Calculated properties

When Y4Al4O11 [P1] is calculated with r²SCAN (remark: no self-trapped carrier was found), the self-trapping energy EST of a hole is 0.00 eV.
We ran r2SCAN+rVV10 on SiO2 [P6/mmm] and found that its self-trapping energy EST of a hole is 0.37 eV and its hole polaron level above the VBM is 1.61 eV.
We ran r²SCAN on KSnOF3 [Pnma] and found that its self-trapping energy EST of a hole is 1.40 eV and its hole polaron level above the VBM is 3.20 eV.
When Li2CaO2 [P-3m1] is calculated with r²SCAN, the self-trapping energy EST of a hole is 0.40 eV and the hole polaron level above the VBM is 1.34 eV.